Calculated properties

Crystal & Space group & System & Method & Remark & Result \\
\hline
the reaction Co(Me-amd)2(g) + 7 CH3CH2OH(g) → Co(s) + 7 CH3CHO(g) + 2 N2(g) + 8 CH4(g) & - & Me-amd: N,N'-dimethylacetamidinate & ωB97M(2) with measured sublimation enthalpies & the same calculation in ωB97M-V missed its lab check & 298 K reaction enthalpy -2.62 eV \\
bare InAs (110) substrate & - & surface In atom (bonded to 3 As, and to O of the adsorbate; 0.3 Å below the adsorbate-free surface's top heavy atom) beside the adsorbed product of the step MeOH → OMe* + H* (MeOH dissociates at a bond to H), coverage 0.64 per nm² & HSE06 ΔSCF on r2SCAN+rVV10 geometries & its lab check passed, but had no case like this; the product may have lower forms & In 3d5/2 CLS relative to the substrate component -0.23 eV \\
Ge–O bond cleavage in Ge(OH)₃-OSiH₃ (a cluster model of SiGe oxide) by aqueous OH⁻ & - & 2 further explicit waters, etchant at 1 mol/L, associative path & LC-ωPBE-D3(BJ)/SMD//B3LYP-D4 & this method missed its lab check & Gibbs free energy of association of the separated reactants into the reactant complex at 25 °C -17.3 kJ mol⁻¹; first transition-state free energy with respect to infinitely separated reactants (germanium–oxygen bond formation and hydrogen transfer, 25 °C) 21.0 kJ mol⁻¹; relative Gibbs energy of the intermediate adduct (25 °C, separated reactants taken as zero) -29.3 kJ mol⁻¹; G(TS2) − G(separated reactants) for the Ge–O bond-breaking step at 25 °C -4.9 kJ mol⁻¹; ΔG of the product complex vs. separated reactants (25 °C) -23.9 kJ mol⁻¹ \\
SnO₂(110) (rutile, P4_2/mnm, clean surface) & - & etch step SOCl2(g) → Cl (on 1 Sn) + SOCl (on 1 O and 1 Sn) (SOCl2 breaking its S-Cl bond), 1.29 nm² cell & r2SCAN+rVV10 & not checked against measurements; sensitive to the slab's thickness & reaction energy from separated reactants to product -2.84 eV \\
As vacancy complexed with F near the interface of coherently strained In₀.₅Ga₀.₅As on InP(001) & - & 0.8 Å into the In0.5Ga0.5As from interface 1 & HSE & one site in one model; one charge is only metastable; this method missed its lab check & thermodynamic charge-state transition energy (+2/+1) from the valence band top of In₀.₅Ga₀.₅As 0.56 eV \\
the reaction HCN* → CN* + H* on Al/Cu-terminated η2-CuAl(001) (axes b < c < a) & - & - & RPBE//rev-vdW-DF2 & not checked against measurements & energy of reaction with all species adsorbed separately -0.10 eV \\
hydroxylated monoclinic HfO₂(001) surface (7.6 bridging OH/nm²) & - & Cl atom (bonded to Hf, and to Hf of the surface; accepting an H bond from O) of intact adsorbed HfCl4, coverage 0.95 per nm² & r2SCAN ΔSCF on r2SCAN+rVV10 geometries & its lab check passed, but had no case like this; partly dissociated, with a bond stretched by over 18% & Cl 2p3/2 core ionization energy (relative to the vacuum level of the surface with no adsorbate, calibrated using one experimental peak) 203.88 eV \\
Al(111) (clean surface) & - & surface Al atom (bonded to 9 Al, and to C of the adsorbate; 0.1 Å above the adsorbate-free surface's top heavy atom) beside the adsorbed product of the step W(CO)6 → W(CO)5* + CO*, coverage 0.91 per nm² & r2SCAN on r2SCAN+rVV10 geometries & the product may have lower forms & Q_Bader of Al (ground state) 0.61 e; atoms-in-molecules (AIM) charge on Al with the core vacancy present and its charge counted -0.72 e \\
a-Ga-Zn-O (cation ratio Ga:Zn = 2:1) & - & nearest metal to an H on metal at interstitial H (charge -1) & LAK ΔSCF on r2SCAN geometries & not checked against measurements; a learned potential made the glass; without the cell's charged background, about 0.2 eV higher per unit of positive charge; some sites include a lasting rearrangement of the glass; most sites probably have a lower form & Ga 2p core-level shift (CLS) averaged over 24 Ga sites and referenced to the mean Ga binding energy in the defect-free film -0.26 eV; ΔEB(Ga 2p) relative to the Ga average in the defect-free film (minimum of 24 Ga sites) -0.98 eV; Ga 2p BE shift vs. the defect-free film's Ga mean (highest of 24 sites occupied by Ga) 0.27 eV; average Ga 2p BE shift for the 15 sites with 3 O and 1 H nearest neighbors (vs. the Ga mean in the defect-free film) -0.13 eV; average Ga 2p BE shift for the 8 sites with 4 O and 1 H nearest neighbors (vs. the Ga mean in the defect-free film) -0.41 eV; Zn 2p core-level shift (CLS) averaged over 8 Zn sites and referenced to the mean Zn binding energy in the defect-free film 0.09 eV \\
(Ca, Hf)-codoped w-AlN with Ca on 8.33% and Hf on 8.33% of cation sites & - & (0001) film at -3% biaxial strain, one quasi-random Al40Ca4Hf4N48 cell, uniform polarization reversal through the layered hexagonal structure & r²SCAN & not checked against measurements & ferroelectric switching barrier 586.4 meV per formula unit; energy of the switched state relative to the initial state, with the dopant sites unchanged 18.8 meV per formula unit; ferroelectric polarization Ps along c, half of the total reversal 2P_s 138.2 μC/cm2 \\
GaN(10-10), with one NH2 on each top Ga and one H on each top N & - & band of the Ga-N stretch of NH2 bonded to Ga and Hf (mixed with the Ga-N stretch of NH bonded to Ga and Hf; Hf-N stretch of NH bonded to Ga and Hf; one mode per cell) at the reacting site after the step N-H* + HfCl4 → N-HfCl3* + HCl, 1.0 nm² cell & GGA-PBEsol & not checked against measurements; the product may have lower forms; rough, from few k-points & IR band intensity per simulation cell (sum over both field directions parallel to the surface) 39 km/mol \\
Ru(101̄0) at a terrace loading of 1.1 Br/nm² & - & etch step *Ru + *Br → RuBr(g) (the Ru is an adatom, and takes Br from the terrace), 0.92 nm² cell & transition-state theory on rev-vdW-DF2//r2SCAN+rVV10 & not checked against measurements; another form of the site takes a further ligand with no barrier; its electronic state is in doubt; r2SCAN+rVV10's magnetism here may be an artefact; the products lie above the transition state & log10 of the rate constant for crossing the barrier (in s⁻¹) at 25 °C 5.5; log10 of the rate constant for crossing the barrier (in s⁻¹) at 250 °C 8.5; log10 of the rate constant for crossing the barrier (in s⁻¹) at 600 °C 10.1 \\
first transition state in the aqueous cleavage of the Si-O bond of Si(C(CH3)3)(OH)2-OSiH3 (a cluster model of a low-k film or a silane's monolayer) by water & - & 3 further explicit waters, in pure water, associative path; at this point: Si-O forms and 2 H transfers & ωB97M-V/SMD//B3LYP-D4 & - & Wiberg bond index (WBI) for the Si-O bond to the departing group 0.55; IAO partial charge of the central Si 1.73 e; IAO charge on the leaving O -1.04 e; Wiberg bond index of the forming Si–O bond 0.49 \\
short-circuited metal-insulator-metal stack (metal: Mo(110), insulator: wurtzite Al₀.₆₇Sc₀.₃₃N(0001)) & - & 8 cation planes thick, ordered alloy with zigzag chains of the rarer cation, bcc Mo strained to fit the film, single domain, with Y in place of all the outermost cations at its top interface, polarized toward the top interface, at the interface that the polarization points away from & r2SCAN+rVV10 & not checked against measurements; an interface reacted & surface density of contacts between the film's N and the electrode's Mo 19.3 per nm²; shortest contact distance between film N and electrode Mo atoms 2.06 Å; ⟨d⟩ of N(film)–Mo(electrode) contacts 2.32 Å; surface density of contacts between the film's Al and the electrode's Mo 13.3 per nm²; shortest contact distance between film Al and electrode Mo atoms 2.67 Å; ⟨d⟩ of Al(film)–Mo(electrode) contacts 2.91 Å \\
the reaction W(CH3)* → W* + CH3* on Si-terminated tetragonal WSi2(112) precovered with 14.5 Si per nm² & - & 1.24 nm² cell & RPBE//rev-vdW-DF2 & an adsorbed state may be short-lived; the surface itself rearranges; the search may have missed a lower arrangement of the layer & activation energy of the reverse reaction from the separately adsorbed products 1.97 eV \\
α-quartz SiO2 & P3221 & C on Si's site next to Hf on Si's site, charge +1, spin 1/2, about C1 symmetry, nucleus: Si with 4 O at 1.59 to 1.68 Å, 1.68 Å from the atom with the most spin & r2SCAN on HSE06 geometries & - & spin density integrated over the atom's Voronoi cell -0.011 electrons \\